DFT results

Within PW91, VSi3 (space group Pm-3n) (on the lattice of VGe3) is found to have a density of states N(E) averaged over approximately EF ± 0.2 eV of 0.544 states/eV per atom, a near-EF spin polarization of -42.28 % and a maximum spin magnetic moment on a single atom of 1.373 μ_B.

tetragonal Be (space group No. 136) was studied in DFT-PBE, where its density of states N(E) averaged over approximately EF ± 0.2 eV equals 0.078 states/eV per atom.

Within DFT-PBE, hexagonal Ta2WCN2 (space group No. 187) is found to have a density of states N(E) averaged over approximately EF ± 0.2 eV of 0.270 states/eV per atom.

trigonal TaNbCN (space group No. 156) (biaxially strained by +2.4% in the (0001) plane) was studied in r²SCAN+rVV10, where its density of states N(E) averaged over approximately EF ± 0.2 eV equals 0.590 states/eV per atom.